When ordered PbS$_{0.5}$Se$_{0.5}$ (space group R$\bar{3}$m, no. 166) is calculated with LAK (remark: doubtful: it includes the strain energy of another functional's geometry), the formation energy per atom is -0.70 eV atom⁻¹.
We ran GGA-PBEsol on A15 Mo3Al (space group Pm-3n) and found that its DOS within ~0.2 eV of E$_{F}$ is 0.445 states/eV per atom.
When rhombohedral GeSe (+1% biaxial strain in the (0001) plane) is calculated with rSCAN (remark: doubtful: it relaxed to a cell whose proportions differ from the given one's by over 8%), the E$_{strained}$ − E$_{unstrained}$ is 1.321 meV atom⁻¹ and the average in-plane stress (tensile positive) is 0.835 GPa.
We ran GGA-PBEsol on YPaO4 (space group I41/amd) and found that its lowest zone-center optical phonon frequency (negative if imaginary) is 137.8 1/cm, its average electronic part of the relative permittivity is 5.485, its directionally averaged long-wavelength refractive index is 2.342 and its Δn (n$_{e}$ − n$_{o}$) is 0.052.
When Ag$_{3}$Se$_{2}$ (space group P$\bar{4}$2$_{1}$m, no. 113) is calculated with PBE+SOC, the DOS within ~0.2 eV of E$_{F}$ is 0.868 states/eV per atom.
We ran GGA-PBEsol on ordered Sn$_{1.5}$Ge$_{1.5}$N$_{4}$ (space group Pm, no. 6) (+3% biaxial strain in the (001) plane) and found that its E$_{strained}$ − E$_{unstrained}$ is 14.18 meV atom⁻¹ and its average in-plane stress (tensile positive) is 5.305 GPa.
We ran WC on PtSTe (space group Cm, no. 8) (Pm order with 50% unlike pairs) and found that its calculated bandgap is 0.00 eV.
We ran GGA-PBEsol on Sn3C2Ge (space group P63mc) and found that its crystallographic density D$_{x}$ is 6.412 g/cm^3, its avg. NN distance r$_{NN}$ is 2.260 Å, its lattice parameter along the a axis is 3.754 Å, its cell parameter along the c axis is 19.21 Å and its mean first-shell distance ⟨R⟩ for the Sn site is 2.246 Å.
When t-Te (+3% uniaxial strain along [1-100]) is calculated with PBE+D3(BJ), the lowest zone-center optical phonon frequency (negative if imaginary) is 79.33 1/cm.
We ran rev-vdW-DF2 on Sn4SeTe7 (space group P3m1) (on the lattice of W4SeTe7) and found that its DOS within ~0.4 eV of E$_{F}$ is 0.669 states/eV per atom.
When BaMgS$_{2}$ (space group R$\bar{3}$m, no. 166) is calculated with GGA-PBEsol, the average volume per atom is 24.1 Å^3/atom.
When Co$_{4}$B$_{3}$ (space group C2/c, no. 15) is calculated with PET-OMat-S (machine-learned potential), the formation energy per atom is -0.27 eV atom⁻¹.
When WMo3Se8 (space group P-6m2) (+1.5% shear strain between [0001] and [11-20]) is calculated with PBE0, the calculated minimum direct energy gap is 2.570 eV.
We ran PBE+D3(BJ) on HgZnNCl (space group P3m1, no. 156) and found that its lowest zone-center optical phonon frequency (negative if imaginary) is 43.79 1/cm.
When ordered Ta$_{0.5}$Nb$_{0.5}$Co$_{2}$ (space group P$\bar{6}$m2, no. 187) (spins ferromagnetic) is calculated with GGA-PBE, the average volume per atom is 12.7 Å^3/atom.
When a sheet of CoPS4 is calculated with GGA-PBE, the E$_{vac}$ − E$_{CBM}$ is 4.88 eV.